According to Boltzmann equation in the hybrid HSE06, defect chalcopyrite ZnGa2Te4 has a fractional contribution of the wave-like channel to κ_ph at T = 300 K (BTE, HSE06 force constants) of 0.76 %, a κ_L anisotropy (max/min) at 300 K from the HSE06 phonon BTE of 1.23, a smallest eigenvalue of κ_lat (HSE06, phonon BTE, T = 300 K) of 4.89 W m-1 K-1, an avg. phonon linewidth/frequency (300 K, BTE, HSE06) of 0.83 % and a directionally averaged HSE06 κ_L at 300 K of 5.3 W m-1 K-1. At the Boltzmann equation in the hybrid HSE06 level, MgNiGe2O6 [C2/c] shows a fractional contribution of the wave-like channel to κ_ph at T = 300 K (BTE, HSE06 force constants) of 3.74 % and an avg. phonon linewidth/frequency (300 K, BTE, HSE06) of 1.30 %. According to Boltzmann equation in the hybrid HSE06, ZnIn2SnO6 [#146] has a fractional contribution of the wave-like channel to κ_ph at T = 300 K (BTE, HSE06 force constants) of 5.16 %, a κ_L anisotropy (max/min) at 300 K from the HSE06 phonon BTE of 1.09, a lowest principal lattice thermal conductivity κ_lat at T = 300 K with the HSE06 hybrid functional of 5.94 W m-1 K-1, an avg. phonon linewidth/frequency (300 K, BTE, HSE06) of 2.22 % and a HSE06-BTE ⟨κ_l⟩ at 300 K of 6.31 W m-1 K-1. According to Boltzmann equation in the hybrid HSE06, La2TiO5 [Pnma] has a fractional contribution of the wave-like channel to κ_ph at T = 300 K (BTE, HSE06 force constants) of 18.29 %, an avg. phonon linewidth/frequency (300 K, BTE, HSE06) of 4.04 % and a directionally averaged HSE06 κ_L at 300 K of 3.1 W m-1 K-1. According to Boltzmann equation in the hybrid HSE06, Sr2CuF6 [#64] has a fractional contribution of the wave-like channel to κ_ph at T = 300 K (BTE, HSE06 force constants) of 16.42 % and a mean fractional phonon linewidth ⟨Γ/ω⟩ at T = 300 K from HSE06 of 4.7 %. According to Boltzmann equation in the hybrid HSE06, CaAl2O4 [#11] has a fractional contribution of the wave-like channel to κ_ph at T = 300 K (BTE, HSE06 force constants) of 3.62 %, a κ_L anisotropy (max/min) at 300 K from the HSE06 phonon BTE of 1.81, a smallest eigenvalue of κ_lat (HSE06, phonon BTE, T = 300 K) of 11.57 W m-1 K-1, an avg. phonon linewidth/frequency (300 K, BTE, HSE06) of 1.10 % and a directionally averaged HSE06 κ_L at 300 K of 15.97 W m-1 K-1. At the Boltzmann equation in the hybrid HSE06 level, dolomite-type SrSn(BO3)2 [#148] shows a fractional contribution of the wave-like channel to κ_ph at T = 300 K (BTE, HSE06 force constants) of 2.81 %, a κ_L anisotropy (max/min) at 300 K from the HSE06 phonon BTE of 1.66, a lowest principal lattice thermal conductivity κ_lat at T = 300 K with the HSE06 hybrid functional of 5.39 W m-1 K-1, an avg. phonon linewidth/frequency (300 K, BTE, HSE06) of 1.39 % and a HSE06-BTE ⟨κ_l⟩ at 300 K of 7.75 W m-1 K-1. At the Boltzmann equation in the hybrid HSE06 level, TiV2O4 [#227] shows a fractional contribution of the wave-like channel to κ_ph at T = 300 K (BTE, HSE06 force constants) of 2.13 % and an avg. phonon linewidth/frequency (300 K, BTE, HSE06) of 0.94 %. According to Boltzmann equation in the hybrid HSE06, wurtzite-derived Zn2PN3 has a fractional contribution of the wave-like channel to κ_ph at T = 300 K (BTE, HSE06 force constants) of 0.65 %, a κ_L anisotropy (max/min) at 300 K from the HSE06 phonon BTE of 1.23, a smallest eigenvalue of κ_lat (HSE06, phonon BTE, T = 300 K) of 26.46 W m-1 K-1, an avg. phonon linewidth/frequency (300 K, BTE, HSE06) of 1.07 % and a directionally averaged HSE06 κ_L at 300 K of 29.4 W m-1 K-1. According to Boltzmann equation in the hybrid HSE06, Ca4Sb2O9 [#165] has a fractional contribution of the wave-like channel to κ_ph at T = 300 K (BTE, HSE06 force constants) of 8.86 %, a κ_L anisotropy (max/min) at 300 K from the HSE06 phonon BTE of 1.03, a smallest eigenvalue of κ_lat (HSE06, phonon BTE, T = 300 K) of 4.97 W m-1 K-1, a mean fractional phonon linewidth ⟨Γ/ω⟩ at T = 300 K from HSE06 of 1.7 % and a directionally averaged HSE06 κ_L at 300 K of 5.08 W m-1 K-1. At the Boltzmann equation in the hybrid HSE06 level, PtSO4 [#15] shows a fractional contribution of the wave-like channel to κ_ph at T = 300 K (BTE, HSE06 force constants) of 1.43 %, a κ_L anisotropy (max/min) at 300 K from the HSE06 phonon BTE of 1.47, a smallest eigenvalue of κ_lat (HSE06, phonon BTE, T = 300 K) of 9.83 W m-1 K-1, a mean fractional phonon linewidth ⟨Γ/ω⟩ at T = 300 K from HSE06 of 1.8 % and a directionally averaged HSE06 κ_L at 300 K of 11.85 W m-1 K-1. According to Boltzmann equation in the hybrid HSE06, La3AuO [#62] has a fractional contribution of the wave-like channel to κ_ph at T = 300 K (BTE, HSE06 force constants) of 11.54 % and a mean fractional phonon linewidth ⟨Γ/ω⟩ at T = 300 K from HSE06 of 3.0 %. At the Boltzmann equation in the hybrid HSE06 level, β-Si3N4 [P63/m] shows a fractional contribution of the wave-like channel to κ_ph at T = 300 K (BTE, HSE06 force constants) of 0.10 %, a κ_L anisotropy (max/min) at 300 K from the HSE06 phonon BTE of 2.36, a smallest eigenvalue of κ_lat (HSE06, phonon BTE, T = 300 K) of 137.84 W m-1 K-1, a mean fractional phonon linewidth ⟨Γ/ω⟩ at T = 300 K from HSE06 of 0.2 % and a directionally averaged HSE06 κ_L at 300 K of 200.27 W m-1 K-1. When it is measured, the thermal conductivity is 30 W/(m K) (β, ceramic, 298 K, hot-pressed). According to Boltzmann equation in the hybrid HSE06, ZnNiSi2O6 [C2/c] has a fractional contribution of the wave-like channel to κ_ph at T = 300 K (BTE, HSE06 force constants) of 8.72 % and a mean fractional phonon linewidth ⟨Γ/ω⟩ at T = 300 K from HSE06 of 2.1 %. According to Boltzmann equation in the hybrid HSE06, K2NiF4-type Ba2SnO4 has a fractional contribution of the wave-like channel to κ_ph at T = 300 K (BTE, HSE06 force constants) of 4.15 %, a κ_L anisotropy (max/min) at 300 K from the HSE06 phonon BTE of 1.36, a smallest eigenvalue of κ_lat (HSE06, phonon BTE, T = 300 K) of 4.30 W m-1 K-1, an avg. phonon linewidth/frequency (300 K, BTE, HSE06) of 2.58 % and a directionally averaged HSE06 κ_L at 300 K of 5.32 W m-1 K-1. At the Boltzmann equation in the hybrid HSE06 level, YWB4 [#55] shows a fractional contribution of the wave-like channel to κ_ph at T = 300 K (BTE, HSE06 force constants) of 0.46 %, a κ_L anisotropy (max/min) at 300 K from the HSE06 phonon BTE of 1.59, a lowest principal lattice thermal conductivity κ_lat at T = 300 K with the HSE06 hybrid functional of 38.7 W m-1 K-1, an avg. phonon linewidth/frequency (300 K, BTE, HSE06) of 0.34 % and a HSE06-BTE ⟨κ_l⟩ at 300 K of 47.68 W m-1 K-1.